4H-silicon carbide, complex formed by sulfur substituting for carbon and a silicon vacancy defect, 4H polytype, charge +1, spin 3/2, on the hexagonal site of Si and the quasi-cubic site of C, about Cs symmetry, nucleus: C with 4 Si at 1.88 to 1.90 Å, 2.91 Å from the atom with the most spin, mean of 2 alike by HSE (remark: a state with opposed spins is lower; the ground state is unsure) → carbon-13 contact hyperfine coupling 6.29 MHz, ¹³C anisotropic hyperfine parameter b (A∥ = a + 2b) 1.46 MHz, Voronoi spin population of the atom 0.039 electrons, s contribution to the site's PAW-sphere spin magnetisation 0.003 electrons, p contribution to the site's PAW-sphere spin magnetisation 0.021 electrons
carbon (C) (Fd-3m, cubic), substitutional scandium dopant, charge 0, spin 1/2, about Cs symmetry, nucleus: C with 4 C at 1.52 to 1.54 Å, 3.63 Å from the atom with the most spin, mean of 2 alike by DD-PBE0 on HSE06 geometries → carbon-13 contact hyperfine coupling 7.11 MHz, ¹³C anisotropic hyperfine parameter b (A∥ = a + 2b) 1.18 MHz, Voronoi spin population of the atom 0.008 electrons